PBE+U gives Eu$_{2}$Mo$_{3}$Re (P6$_{3}$/mmc) a magnetic moment per atom of 2.36 Bohr magnetons per atom.
As measured, unstrained In2S6Zn3 (P3m1) has a = 3.87, c = 18.9 Å (X-ray diffraction). As measured, unstrained In2S6Zn3 (hexagonal) has a density of 4.23 g/cm³. r2SCAN+D3(BJ) gives In$_{2}$S$_{6}$Zn$_{3}$ (P3m1) (+0.75% axial strain in the [1-100] direction) a cell parameter a of 3.875 Å, a cell parameter along the c axis of 18.09 Å, a density of 4.386 g cm⁻³, an average nearest-neighbor distance of 2.367 Å, a shortest In–neighbor distance in the first coordination shell of 2.441 Å and a maximum first-shell bond length around indium of 2.677 Å.
GGA-PBEsol predicts that lithium nitride (P6/mmm) (biaxially strained by +3% in the (10-10) plane, cell otherwise fixed) has a softest optical mode frequency at q = 0 (negative if unstable) of -73.77 cm-1.
GGA-PBE gives C$_{2}$Mn$_{5}$ScSn$_{2}$ (I4/mmm) ((110) biaxial strain, ε = -1.5%) (remark: doubtful) a density of states N(E) averaged over approximately E$_{F}$ ± 0.2 eV of 0.758 states/eV per atom.
r2SCAN meta-GGA gives Zr2GeSiO8 (I-4) an E$_{form}$ of -3.12 eV atom⁻¹.
GGA-PBE gives Cu$_{2}$MgS$_{2}$Se (P3m1) a density of 3.994 g cm⁻³, an average nearest-neighbor distance of 2.341 Å, a cell parameter a of 3.860 Å, a cell parameter along the c axis of 9.489 Å and a mean bond length between the Cu site and its 4 nearest neighbours of 2.317 Å.
PET-OMat-S (machine-learned potential) gives Al$_{3}$Sb (I4/mmm) an E$_{form}$ of 0.20 eV atom⁻¹.
MACE-MPA-0+D3(BJ) (machine-learned potential) predicts that Cd$_{2}$MgSeTe$_{2}$ (Cm) (-1.5% axial strain in the [010] direction) has an E(ε) − E(0) of 0.802 meV atom⁻¹ and a uniaxial normal stress (compression negative) of -0.539 GPa.
HSE06+D3(BJ) predicts that BrCl$_{2}$Na$_{3}$ (P-6m2) (biaxially strained by +3% in the (0001) plane, cell otherwise fixed) has a theoretical energy gap of 5.17 eV.
GGA-PBE gives In (Fm-3m) a density of states N(E) averaged over approximately E$_{F}$ ± 0.2 eV of 0.453 states/eV per atom and an average electron speed at the Fermi level of 14.57 10⁵ m/s.
GGA-PBEsol predicts that Ca$_{2}$GeHfO$_{6}$ (P4/mmm) has an E$_{form}$ of -2.83 eV atom⁻¹.
TASK gives FK$_{3}$Te (Pm-3m) ((001) biaxial strain, ε = -2.4%) a hole eff. mass (directional harmonic avg.) of 0.905 m0.
r2SCAN meta-GGA gives ordered Mg$_{0.2}$Cd$_{0.2}$Hg$_{0.6}$Te (Imm2) (remark: without LO-TO splitting) a highest phonon wavenumber at q = 0 (without LO–TO splitting) of 261 cm-1.
SevenNet-l3i5 (machine-learned potential) gives C$_{6}$Hf$_{2}$Ta$_{3}$W (C2) a mean atomic volume of 11.5 Å3/atom.
PBE+U predicts that GdPtGe3 (Cmmm, no. 65) has a cell parameter a of 4.294 Å, a lattice parameter b of 22.56 Å and a cell parameter along the c axis of 4.232 Å.
HSE06@PBE predicts that KTlAl2F8 (Cmmm) (+2% biaxial strain in the (001) plane) has a theoretical minimum direct energy gap of 7.255 eV.